{"formula": "YAuAs", "sg": "P63/mmc", "xc": "r²SCAN", "density [g/cm³]": 9.18, "energy above competing phases [meV/atom]": 155, "cohesive energy [eV/atom]": 4.53, "states at Fermi level [per eV per atom]": 0.05}
{"formula": "sulvanite-type TaCu3Te4", "xc": "r²SCAN+rVV10", "density [g/cm³]": 7.12, "energy above competing phases [meV/atom]": -70, "cohesive energy [eV/atom]": 4.14}
{"formula": "Ba4Hf3PoO12", "sg": "I4/m", "xc": "r²SCAN", "density [g/cm³]": 8.15, "energy above competing phases [meV/atom]": 17, "cohesive energy [eV/atom]": 6.39}
{"formula": "La2TeI2", "sg": "R-3m", "xc": "r²SCAN+D4", "density [g/cm³]": 5.58, "energy above competing phases [meV/atom]": -8, "states at Fermi level [per eV per atom]": 0.51}
{"formula": "CoKO2", "sg": "P63/mmc", "xc": "r²SCAN+rVV10", "density [g/cm³]": 4.98, "cohesive energy [eV/atom]": 4.39, "measured": "CoKO2 (tetragonal, P4/nmm): density 3.65 g/cm³ (powder, directly measured, not X-ray density)"}
{"formula": "Tl6PdO3", "sg": "P-31m", "xc": "HSE", "density [g/cm³]": 10.26}
{"formula": "Al4Pd4Lu", "sg": "P4/mmm", "xc": "GGA-PBE", "density [g/cm³]": 7.76, "energy above competing phases [meV/atom]": 86, "cohesive energy [eV/atom]": 4.45, "states at Fermi level [per eV per atom]": 0.50}
{"formula": "SrNaP", "sg": "P-62m", "xc": "r²SCAN", "density [g/cm³]": 3.09, "energy above competing phases [meV/atom]": -81, "cohesive energy [eV/atom]": 3.07}
{"formula": "TiGe2OF6", "sg": "C2", "xc": "rev-vdW-DF2", "density [g/cm³]": 3.36, "energy above competing phases [meV/atom]": 82}
{"formula": "Cd5Au6Sr2O2", "sg": "I4/mmm", "case": "non-spin-polarized", "xc": "r²SCAN+rVV10", "density [g/cm³]": 11.80, "cohesive energy [eV/atom]": 3.48, "states at Fermi level [per eV per atom]": 0.227}
{"formula": "BeCaC", "sg": "P63/mmc", "xc": "r²SCAN", "density [g/cm³]": 2.74, "energy above competing phases [meV/atom]": 221, "cohesive energy [eV/atom]": 4.50}
{"formula": "I-WCu2S4", "xc": "r²SCAN", "density [g/cm³]": 5.01, "cohesive energy [eV/atom]": 4.41, "states at Fermi level [per eV per atom]": 0.013}
{"formula": "Cu2SiTe3", "sg": "Imm2", "xc": "r²SCAN+rVV10", "density [g/cm³]": 5.81, "energy above competing phases [meV/atom]": 21, "cohesive energy [eV/atom]": 3.52, "states at Fermi level [per eV per atom]": 0.12, "measured": "Cu2SiTe3 (phase not stated): density 5.47 g/cm³"}
{"formula": "Hg4La3Ge", "sg": "I4/mcm", "xc": "r²SCAN", "density [g/cm³]": 9.69, "energy above competing phases [meV/atom]": 24, "cohesive energy [eV/atom]": 2.84, "states at Fermi level [per eV per atom]": 0.97}
{"formula": "ZrSiSe4", "sg": "Cmc21", "xc": "r²SCAN+rVV10", "density [g/cm³]": 5.04, "cohesive energy [eV/atom]": 4.52}
{"formula": "AuCu4Ti", "sg": "F-43m", "xc": "r²SCAN", "density [g/cm³]": 10.57, "cohesive energy [eV/atom]": 4.10, "states at Fermi level [per eV per atom]": 0.776}
{"formula": "CuAgLu2Te4", "sg": "Cm", "xc": "r²SCAN+rVV10", "density [g/cm³]": 7.67, "energy above competing phases [meV/atom]": 38, "cohesive energy [eV/atom]": 4.27}
{"formula": "ReMo", "sg": "Pm-3m", "xc": "r²SCAN", "density [g/cm³]": 15.40, "cohesive energy [eV/atom]": 6.51, "states at Fermi level [per eV per atom]": 0.887}
{"formula": "Zr4BN3", "sg": "Pm-3m", "xc": "r²SCAN", "density [g/cm³]": 6.87, "cohesive energy [eV/atom]": 7.08, "states at Fermi level [per eV per atom]": 0.297}
{"formula": "AuHfSi", "sg": "Pnma", "xc": "GGA-PBEsol", "density [g/cm³]": 13.37, "states at Fermi level [per eV per atom]": 0.42}
{"formula": "CuCrS2", "sg": "R3m", "xc": "r²SCAN+rVV10", "density [g/cm³]": 4.62, "energy above competing phases [meV/atom]": 14, "cohesive energy [eV/atom]": 4.28}
{"formula": "BiSnLa", "sg": "Cmcm", "xc": "GGA-PBE", "density [g/cm³]": 8.17, "energy above competing phases [meV/atom]": -6, "cohesive energy [eV/atom]": 4.05, "states at Fermi level [per eV per atom]": 0.42}
{"formula": "VTi2ScC4", "sg": "R-3m", "xc": "r²SCAN", "density [g/cm³]": 4.81, "energy above competing phases [meV/atom]": 87, "cohesive energy [eV/atom]": 6.79, "states at Fermi level [per eV per atom]": 0.16}
{"formula": "Ta2Zn2Mg2O9", "sg": "P-3c1", "xc": "r²SCAN+rVV10", "density [g/cm³]": 7.07, "energy above competing phases [meV/atom]": 20, "cohesive energy [eV/atom]": 6.03}
{"formula": "Ga2Cu4Pd", "sg": "R-3m", "xc": "GGA-PBEsol", "density [g/cm³]": 9.34, "states at Fermi level [per eV per atom]": 0.31}
{"formula": "Sc2Sn7", "sg": "Pmmn", "xc": "r²SCAN", "density [g/cm³]": 6.75, "cohesive energy [eV/atom]": 3.70, "states at Fermi level [per eV per atom]": 0.456}
{"formula": "ZnBe2", "sg": "Fd-3m", "xc": "r²SCAN", "density [g/cm³]": 4.70, "energy above competing phases [meV/atom]": 43, "cohesive energy [eV/atom]": 2.98, "states at Fermi level [per eV per atom]": 0.11}
{"formula": "RaLiCl3", "sg": "P4/mbm", "xc": "r²SCAN+rVV10", "density [g/cm³]": 4.79, "cohesive energy [eV/atom]": 4.07}
{"formula": "LiY2CBi", "sg": "P4/mmm", "xc": "r²SCAN", "density [g/cm³]": 6.33, "states at Fermi level [per eV per atom]": 0.17}
{"formula": "beta-LiPb", "sg": "Pm-3m", "xc": "r²SCAN+rVV10", "density [g/cm³]": 8.15, "energy above competing phases [meV/atom]": -28, "cohesive energy [eV/atom]": 2.67, "states at Fermi level [per eV per atom]": 0.32}
{"formula": "In2RhMg2", "sg": "I4/mmm", "xc": "r²SCAN", "density [g/cm³]": 6.27, "energy above competing phases [meV/atom]": 93, "cohesive energy [eV/atom]": 3.01, "states at Fermi level [per eV per atom]": 0.36}
{"formula": "RuNbB3", "sg": "Cmcm", "xc": "r²SCAN", "density [g/cm³]": 7.99, "energy above competing phases [meV/atom]": -4, "cohesive energy [eV/atom]": 6.86, "states at Fermi level [per eV per atom]": 0.41}